| formula | case | theory | remark | difference in gas-referenced transition-state energy between the covered and clean surfaces (covered − clean) [eV] |
|---|---|---|---|---|
| reaction Ru(Me-amd)2(CO)2* → Ru(Me-amd)2(CO)* + CO* on Ru(0001) precovered with 23.9 B per nm² | 1.59 nm² cell, Me-amd: N,N'-dimethylacetamidinate | RPBE//rev-vdW-DF2 | the barrier may be too high, as the path starts above the reactants' lowest state; the surface itself rearranges; the search may have missed a lower arrangement of the layer; the clean surface was searched harder than the layer; it binds differently on the clean surface | 3.51 |